Computed values

Li2AuAlAs2 (R3m), neutral missing Li atom (4-fold site), 24-atom cell, from the pure elements by SevenNet-0 (machine-learned potential) → formation energy 0.9 eV
ordered Sn0.0625Ge0.9375 (P3m1), neutral missing Ge atom (site 4 of 15), 48-atom cell, Sn-rich by AM05 (remark: doubtful: it includes the strain energy of another functional's geometry) → formation energy 2.2 eV
theta-Al2Cu (I4/mcm), neutral missing Cu atom, 24-atom cell, Al-rich by DFT (r2SCAN) → formation energy 0.7 eV
TaNb2C3 (I4/mmm), neutral missing C atom (next to 2 Nb and 4 Ta), 30-atom cell, from the pure elements by PET-OMAD-S (machine-learned potential) → formation energy 0.3 eV
InGaSSe, neutral missing Se atom in a sheet, 36-atom cell, from the pure elements by optB86b-vdW (remark: doubtful: it includes the strain energy of another functional's geometry) → formation energy 2.8 eV
NaSnP (P63mc), neutral native P interstitial, 24-atom cell, from the pure elements by DFT-PBEsol (remark: doubtful: it includes the strain energy of another functional's geometry) → formation energy 1.4 eV
ZrTiHf2C2N2 (P4/mmm), neutral missing Hf atom, 32-atom cell, from the pure elements by r2SCAN+SOC (remark: doubtful: it includes the strain energy of another functional's geometry) → formation energy 6.5 eV
ordered Si0.5Ge0.5 (P21), neutral missing Ge atom (site 1 of 8), 32-atom cell, Ge-rich by DFT-PBE (remark: doubtful) → formation energy 2.6 eV
ordered Ge2.5Si0.5N4 (F-43m), neutral missing N atom (next to 4 Ge), 28-atom cell, from the pure elements by DFT-PBEsol → formation energy 2.4 eV
SnGeO4 (Cmmm), neutral Ge-on-Sn antisite, 24-atom cell, from the pure elements by PBE+D3(BJ) (remark: doubtful: it includes the strain energy of another functional's geometry) → formation energy -0.4 eV
In2Ga4P3Sb3 (Pmm2), neutral Sb-on-In antisite, 24-atom cell, from the pure elements by DFT (r2SCAN) → formation energy 1.9 eV
ZrHfCN (R3m), neutral missing C atom, 28-atom cell, from the pure elements by DFT-PBE → formation energy 1.8 eV
Pb2SnSe3 (P-3m1), neutral missing Sn atom, 24-atom cell, from the pure elements by DFT-PBEsol → formation energy 1.5 eV
CsKPdBr4 (Pmmm), neutral missing Pd atom, 28-atom cell, from the pure elements by PET-OMat-S+D3(BJ) (machine-learned potential) → formation energy 2.4 eV
ordered Ga0.75Al0.25N (P-43m), neutral missing Ga atom, 32-atom cell, from the pure elements by DFT (LDA) (remark: doubtful: it includes the strain energy of another functional's geometry) → formation energy 8.1 eV
BiSb3Te6 (Cm), neutral Te vacancy (site 1 of 6), 30-atom cell, from the pure elements by r2SCAN+rVV10 (remark: doubtful: it includes the strain energy of another functional's geometry) → formation energy 1.4 eV